Computed values

Pd10YNa (P6/mmm, hexagonal)
functional: PBE
mean density of states in a window of roughly ±0.4 eV centred on EF: 0.815 states/eV per atom

RhCo (P3m1)
functional: PBEsol
mean density of states in a window of roughly ±0.4 eV centred on EF: 1.244 states/eV per atom
DOS spin polarization near EF: -6.34 %
maximum local spin moment: 1.844 μB